First-principles data

| Crystal | Case | Functional | Remark | Isotropic ⁹⁵Mo hyperfine coupling a [MHz] | Axial ⁹⁵Mo hyperfine coupling b (A∥ = a + 2b) [MHz] |
|---|---|---|---|---|---|
| m-hafnium oxide | interstitial Mo (Mo_i), charge +3, spin 1/2, about C1 symmetry, nucleus: Mo with 7 O at 2.03 to 2.29 Å and 1 Hf at 2.50 Å, part of the defect and with the most spin | PBEsol on HSE06 geometries | transition-metal guests' couplings missed their lab check; the orbital term is left out, and may be large | 24.3 | -25.1 |